Simulation summary

Zr8Fe2Rh [C2/m, monoclinic] / r²SCAN / Bader partial charge averaged over Zr sites: 0.81 e / Bader partial charge averaged over Fe sites: -2.04 e / Bader partial charge averaged over Rh sites: -2.40 e
Gd2MgTl [Fm-3m, cubic] / r²SCAN / Bader partial charge averaged over Gd sites: 0.98 e / Bader partial charge averaged over Mg sites: -0.02 e / Bader partial charge averaged over Tl sites: -1.94 e
TaNb4Si3 [I4/mcm] / r²SCAN / Bader partial charge averaged over Ta sites: 0.57 e / Bader partial charge averaged over Nb sites: 0.79 e / Bader partial charge averaged over Si sites: -1.24 e
BaPdCl6 [C2/c, monoclinic] / r2SCAN+rVV10 / Bader partial charge averaged over Ba sites: 1.63 e / Bader partial charge averaged over Pd sites: 1.03 e / Bader partial charge averaged over Cl sites: -0.44 e
LaYAgZn [F-43m, cubic] / r²SCAN / Bader partial charge averaged over La sites: 1.25 e / Bader partial charge averaged over Y sites: 1.51 e / Bader partial charge averaged over Ag sites: -1.48 e / Bader partial charge averaged over Zn sites: -1.29 e
CoGe [Pnma, orthorhombic] / r²SCAN / Bader partial charge averaged over Co sites: -0.05 e / Bader partial charge averaged over Ge sites: 0.05 e
Pr3Mn2Sb3O14 [R-3m, rhombohedral] / r2SCAN+U / Bader partial charge averaged over Pr sites: 2.26 e / Bader partial charge averaged over Mn sites: 1.55 e / Bader partial charge averaged over Sb sites: 3.07 e / Bader partial charge averaged over O sites: -1.36 e
ZnAl7 [Fm-3m, cubic] / r²SCAN / Bader partial charge averaged over Zn sites: -0.65 e / Bader partial charge averaged over Al sites: 0.09 e
ZrNiRhZn [F-43m, cubic] / r²SCAN / Bader partial charge averaged over Zr sites: 1.63 e / Bader partial charge averaged over Ni sites: -0.56 e / Bader partial charge averaged over Rh sites: -1.18 e / Bader partial charge averaged over Zn sites: 0.11 e
AgAu6Al2 [C2/m, monoclinic] / r²SCAN / Bader partial charge averaged over Ag sites: 0.24 e / Bader partial charge averaged over Au sites: -0.72 e / Bader partial charge averaged over Al sites: 2.03 e
BaMo2O5(SeO3)2 [Cmc21, orthorhombic] / r²SCAN / Bader partial charge averaged over Ba sites: 1.73 e / Bader partial charge averaged over Mo sites: 2.82 e / Bader partial charge averaged over Se sites: 2.12 e / Bader partial charge averaged over O sites: -1.06 e
Mn3F8·12H2O [P-1, triclinic] / r2SCAN+U+rVV10 / Bader partial charge averaged over Mn sites: 1.89 e / Bader partial charge averaged over O sites: -1.28 e / Bader partial charge averaged over H sites: 0.65 e / Bader partial charge averaged over F sites: -0.73 e
Sc5Ni4In [P4/mmm, tetragonal] / r²SCAN / Bader partial charge averaged over Sc sites: 1.46 e / Bader partial charge averaged over Ni sites: -1.55 e / Bader partial charge averaged over In sites: -1.12 e
Hf4IrBi2 [I4/mcm, tetragonal] / r²SCAN / Bader partial charge averaged over Hf sites: 1.21 e / Bader partial charge averaged over Ir sites: -2.32 e / Bader partial charge averaged over Bi sites: -1.27 e
Ag2RuF8 [C2/m, monoclinic] / r²SCAN / Bader partial charge averaged over Ag sites: 1.11 e / Bader partial charge averaged over Ru sites: 2.51 e / Bader partial charge averaged over F sites: -0.59 e
V3(PO4)2 [P21/c, monoclinic] / r2SCAN+U / Bader partial charge averaged over V sites: 1.57 e / Bader partial charge averaged over P sites: 3.88 e / Bader partial charge averaged over O sites: -1.56 e
NiZn2Al6 [P-62m] / r²SCAN / Bader partial charge averaged over Ni sites: -3.70 e / Bader partial charge averaged over Zn sites: -1.66 e / Bader partial charge averaged over Al sites: 1.17 e
HfNiRhIr [Pmmm, orthorhombic] / r²SCAN / Bader partial charge averaged over Hf sites: 1.79 e / Bader partial charge averaged over Ni sites: -0.13 e / Bader partial charge averaged over Rh sites: -0.63 e / Bader partial charge averaged over Ir sites: -1.02 e
RbLuO2 [P63/mmc, hexagonal] / r²SCAN / Bader partial charge averaged over Rb sites: 0.80 e / Bader partial charge averaged over Lu sites: 2.14 e / Bader partial charge averaged over O sites: -1.47 e
Sc6AgAu5 [Cmmm, orthorhombic] / r²SCAN / Bader partial charge averaged over Sc sites: 1.64 e / Bader partial charge averaged over Ag sites: -1.10 e / Bader partial charge averaged over Au sites: -1.75 e
SrIn2 [Imma, orthorhombic] / r²SCAN / Bader partial charge averaged over Sr sites: 1.33 e / Bader partial charge averaged over In sites: -0.66 e
arsenolite (As4O6) [Fd-3m] / r2SCAN+rVV10 / Bader partial charge averaged over As sites: 1.86 e / Bader partial charge averaged over O sites: -1.24 e
Ti2PdZn3 [Cmmm, orthorhombic] / r²SCAN / Bader partial charge averaged over Ti sites: 1.09 e / Bader partial charge averaged over Pd sites: -0.79 e / Bader partial charge averaged over Zn sites: -0.47 e
Sc3PdN [Cmcm, orthorhombic] / r²SCAN / Bader partial charge averaged over Sc sites: 1.45 e / Bader partial charge averaged over Pd sites: -2.32 e / Bader partial charge averaged over N sites: -2.02 e